Simulation summary

Formula; Case; Method; Remark; Result
amorphous 1:3:6 indium-gallium-zinc oxide; "O atom (bonded to 1 Ga and 3 Zn; 3.63 Å from the defect) at an O vacancy (charge 0; the missing O was bonded to 4 Zn; nearest metals Zn at 1.6 Å, Zn at 1.8 Å, Zn at 1.9 Å, Zn at 2.6 Å and Ga at 3.5 Å)"; HSE06 on r2SCAN geometries; "such values missed their lab check; a learned potential made the glass"; quadrupole coupling C_Q of ¹⁷O 1.52 MHz
amorphous gallium-zinc oxide (2:1 Ga:Zn); O atom (bonded to 1 Ga and 3 Zn at 1.89 to 2.06 Å), defect-free, quenched sample 3; LAK on r2SCAN geometries; "such values missed their lab check; a learned potential made the glass"; quadrupole coupling C_Q of ¹⁷O -1.52 MHz
amorphous gallium-zinc oxide (5:1 Ga:Zn); "O atom (bonded to 2 Ga and 1 Zn; 3.86 Å from the defect) at interstitial H (charge -1; as H on metal; nearest metals Zn at 1.6 Å, Ga at 1.7 Å, Ga at 3.0 Å, Ga at 3.1 Å and Ga at 3.6 Å)"; r2SCAN meta-GGA; "such values missed their lab check; a learned potential made the glass; usually not the lowest form at this charge"; "quadrupole coupling C_Q of ¹⁷O 4.05 MHz; field-gradient asymmetry η 0.45"
amorphous indium-gallium oxide (1:2 In:Ga); "O atom (bonded to 1 In and 3 Ga; 3.54 Å from the defect) at interstitial H (charge +1; as a hydroxyl; nearest metals Ga at 2.5 Å, In at 2.9 Å, In at 2.9 Å, Ga at 3.0 Å and Ga at 3.2 Å)"; r2SCAN meta-GGA; "such values missed their lab check; a learned potential made the glass; the structure isn't a minimum in HSE06"; "quadrupole coupling C_Q of ¹⁷O 3.46 MHz; field-gradient asymmetry η 0.38"
Ga2O3 in the amorphous phase; O atom (bonded to 3 Ga at 1.87 to 2.02 Å), defect-free, quenched sample 5; LAK on r2SCAN geometries; "such values missed their lab check; a learned potential made the glass; the sign means little, as η is near 1"; quadrupole coupling C_Q of ¹⁷O -2.90 MHz
amorphous indium-gallium oxide (2:1 In:Ga); "O atom (of a hydroxyl; neighbours In at 2.15 Å (which has 5 O), In at 2.30 Å (7 O), In at 2.56 Å (7 O); H at 0.967 Å; 0.97 Å from the defect) at interstitial H (charge -1; as a hydroxyl; nearest metals In at 2.6 Å, In at 2.6 Å, Ga at 2.8 Å, Ga at 2.9 Å and In at 2.9 Å)"; LAK on r2SCAN geometries; "such values missed their lab check; a learned potential made the glass; it may ionize in a larger cell; metals trap two of the electrons, and in HSE06 such forms are almost never as stable as charge +1; includes a lasting rearrangement of the glass"; "quadrupole coupling C_Q of ¹⁷O -6.80 MHz; field-gradient asymmetry η 0.48"
amorphous 3:2:1 indium-gallium-zinc oxide; "O atom (bonded to 1 In, 1 Ga and 1 Zn; 3.98 Å from the defect) at an O vacancy (charge 0; the missing O was bonded to 2 In, 1 Ga and 1 Zn; nearest metals Zn at 1.5 Å, Ga at 1.7 Å, In at 2.2 Å, In at 2.7 Å and In at 3.2 Å)"; r2SCAN meta-GGA; "such values missed their lab check; a learned potential made the glass"; "quadrupole coupling C_Q of ¹⁷O 6.66 MHz; field-gradient asymmetry η 0.53"
amorphous 10:1:1 indium-gallium-zinc oxide; "O atom (bonded to 4 In; 2.99 Å from the defect) at an O vacancy holding one H (charge +1; as H on metal; the missing O was bonded to 4 In; nearest metals In at 2.1 Å, In at 2.1 Å, In at 2.5 Å, In at 2.9 Å and Zn at 3.7 Å)"; r2SCAN meta-GGA; "such values missed their lab check; a learned potential made the glass"; "quadrupole coupling C_Q of ¹⁷O -2.08 MHz; field-gradient asymmetry η 0.62"
amorphous 1:4:1 indium-gallium-zinc oxide; "O atom (bonded to 1 In, 1 Ga and 1 Zn; 3.44 Å from the defect) at an O vacancy (charge +2; the missing O was bonded to 1 In, 1 Ga and 1 Zn; nearest metals Zn at 2.2 Å, In at 2.4 Å, Ga at 2.7 Å, Ga at 3.2 Å and Ga at 3.8 Å)"; HSE06 on r2SCAN geometries; "such values missed their lab check; a learned potential made the glass"; quadrupole coupling C_Q of ¹⁷O 6.25 MHz
amorphous In-Ga oxide (In:Ga = 1:5); "O atom (bonded to 3 Ga; 2.87 Å from the defect) at an O vacancy (charge +2; the missing O was bonded to 3 Ga; nearest metals Ga at 2.0 Å, Ga at 2.0 Å, Ga at 2.3 Å, Ga at 2.8 Å and Ga at 3.0 Å)"; r2SCAN meta-GGA; "such values missed their lab check; a learned potential made the glass"; "quadrupole coupling C_Q of ¹⁷O 5.31 MHz; field-gradient asymmetry η 0.12"
amorphous indium-zinc oxide (1:3 In:Zn); "O atom (bonded to 4 Zn; 3.74 Å from the defect) at an O vacancy holding one H (charge +1; as H on metal; the missing O was bonded to 1 In and 3 Zn; nearest metals In at 1.8 Å, Zn at 2.1 Å, Zn at 2.2 Å, Zn at 2.2 Å and In at 3.3 Å)"; r2SCAN meta-GGA; "such values missed their lab check; a learned potential made the glass; the sign means little, as η is near 1"; "quadrupole coupling C_Q of ¹⁷O -1.13 MHz; field-gradient asymmetry η 1"
amorphous In-Zn oxide (In:Zn = 1:5); "O atom (bonded to 4 Zn; 3.68 Å from the defect) at an O vacancy (charge +2; the missing O was bonded to 3 In and 1 Zn; nearest metals In at 2.3 Å, In at 2.4 Å, In at 2.7 Å, Zn at 2.8 Å and Zn at 3.2 Å)"; HSE06 on r2SCAN geometries; "such values missed their lab check; a learned potential made the glass"; quadrupole coupling C_Q of ¹⁷O -2.04 MHz
amorphous 4:1:1 indium-gallium-zinc oxide; O atom (bonded to 2 In, 1 Ga and 1 Zn at 1.96 to 2.21 Å), defect-free, quenched sample 6; LAK on r2SCAN geometries; "such values missed their lab check; a learned potential made the glass"; quadrupole coupling C_Q of ¹⁷O -1.06 MHz
amorphous 2:3:1 indium-gallium-zinc oxide; "O atom (bonded to 1 In and 3 Ga; 3.83 Å from the defect) at interstitial H (charge -1; as H on metal; nearest metals Ga at 1.5 Å, Ga at 2.5 Å, Ga at 2.7 Å, In at 2.9 Å and In at 3.2 Å)"; HSE06 on r2SCAN geometries; "such values missed their lab check; a learned potential made the glass; usually not the lowest form at this charge"; quadrupole coupling C_Q of ¹⁷O 4.69 MHz
amorphous indium-zinc oxide (5:1 In:Zn); "O atom (bonded to 2 In and 1 Zn; 2.96 Å from the defect) at interstitial H (charge +1; as a hydroxyl; nearest metals In at 2.5 Å, In at 2.6 Å, In at 2.7 Å, In at 2.8 Å and Zn at 2.9 Å)"; r2SCAN meta-GGA; "such values missed their lab check; a learned potential made the glass"; "quadrupole coupling C_Q of ¹⁷O -3.82 MHz; field-gradient asymmetry η 0.62"
amorphous gallium-zinc oxide (1:1 Ga:Zn); "O atom (bonded to 2 Ga and 1 Zn; 3.47 Å from the defect) at interstitial H (charge +1; as a hydroxyl; nearest metals Zn at 2.5 Å, Ga at 2.5 Å, Ga at 2.5 Å, Ga at 2.6 Å and Zn at 2.8 Å)"; r2SCAN meta-GGA; "such values missed their lab check; a learned potential made the glass; includes a lasting rearrangement of the glass"; "quadrupole coupling C_Q of ¹⁷O 5.47 MHz; field-gradient asymmetry η 0.39"
amorphous 1:2:1 indium-gallium-zinc oxide; "O atom (bonded to 1 In, 2 Ga and 1 Zn; 3.82 Å from the defect) at interstitial H (charge -1; as a hydroxyl; nearest metals Ga at 2.3 Å, Ga at 2.3 Å, Zn at 2.8 Å, Zn at 3.0 Å and In at 3.0 Å)"; HSE06 on r2SCAN geometries; "such values missed their lab check; a learned potential made the glass; metals trap two of the electrons, and in HSE06 such forms are almost never as stable as charge +1; includes a lasting rearrangement of the glass"; quadrupole coupling C_Q of ¹⁷O -3.84 MHz
amorphous InGaZnO4 cooled from the melt at 3 K/ps; "O atom (bonded to 3 In and 1 Ga; 2.95 Å from the defect) at an O vacancy holding one H (charge -1; as H on metal; the missing O was bonded to 3 Ga; nearest metals Ga at 1.7 Å, Ga at 2.0 Å, Ga at 2.2 Å, Ga at 3.0 Å and Zn at 3.3 Å)"; r2SCAN meta-GGA; "such values missed their lab check; a learned potential made the glass; metals trap two of the electrons, and in HSE06 such forms are almost never as stable as charge +1"; "quadrupole coupling C_Q of ¹⁷O -2.51 MHz; field-gradient asymmetry η 0.58"
amorphous indium-gallium oxide (1:1 In:Ga); "O atom (bonded to 1 In and 2 Ga; 3.22 Å from the defect) at an O vacancy with one H 2.1 Å away (charge -1; as H on metal; the missing O was bonded to 3 Ga; the metals nearest to the vacant site are Ga at 1.7 Å, In at 1.7 Å, Ga at 2.7 Å, Ga at 3.3 Å and Ga at 3.4 Å)"; LAK on r2SCAN geometries; "such values missed their lab check; a learned potential made the glass; metals trap two of the electrons, and in HSE06 such forms are almost never as stable as charge +1; includes a lasting rearrangement of the glass"; quadrupole coupling C_Q of ¹⁷O 5.37 MHz
amorphous Ga-Zn oxide (Ga:Zn = 1:2); "O atom (bonded to 4 Zn; 3.00 Å from the defect) at interstitial H (charge +1; as a hydroxyl; nearest metals Zn at 2.2 Å, Ga at 2.5 Å, Zn at 2.5 Å, Zn at 2.9 Å and Ga at 3.0 Å)"; r2SCAN meta-GGA; "such values missed their lab check; a learned potential made the glass"; "quadrupole coupling C_Q of ¹⁷O -2.06 MHz; field-gradient asymmetry η 0.30"
amorphous 3:1:1 indium-gallium-zinc oxide; "O atom (bonded to 2 In and 1 Ga; 2.80 Å from the defect) at interstitial H (charge -1; as H on metal; nearest metals Zn at 1.6 Å, In at 2.0 Å, In at 2.7 Å, Ga at 3.1 Å and In at 3.4 Å)"; LAK on r2SCAN geometries; "such values missed their lab check; a learned potential made the glass; usually not the lowest form at this charge"; quadrupole coupling C_Q of ¹⁷O 4.77 MHz